Computed values

[r²SCAN] monoclinic HfZr₄N (No. 15): ρλ product along the least favorable axis = 42.8 ×10⁻¹⁶ Ω m²